Calculated properties

| formula | space group | system | functional | remark | magnetic moment per atom [Bohr magnetons per atom] |
|---|---|---|---|---|---|
| SrCo4InO7 | Cmc21 | - | PBE+U | - | 0.08 |
| MnFe4Pd11 | Cm | - | AM05 | - | 1.23 |
| TiNbO4 | I-4m2 | - | PBEsol | - | 0.11 |
| ScFeCl6 | - | 2D sheet, under an in-plane biaxial strain of +1% | rSCAN | - | 0.62 |
| InVTe4 | P-6m2 | spins ferromagnetic | LDA (VWN) | - | 0.00 |
| ordered VS0.25Se1.75 | P3m1 | - | LDA | - | 0.07 |
| CrMnB8 | P2/m | - | MS2 | - | 0.07 |
| Ta2Cr3NbC6 | Pmmm | +1.5% strain along [010], no Poisson relaxation | LAK | - | 0.63 |
| FeV4TaO12 | Cmmm | - | PBE | not the ground state | 0.39 |
| IrFe2Pt | P4/mmm | - | PBEsol | - | 0.00 |
| Pt4Co2Ge3 | Amm2 | -0.5% biaxial strain in the (001) plane | PBE | - | 0.17 |
| MnGeO3 | R3c | - | RPBE | - | 0.00 |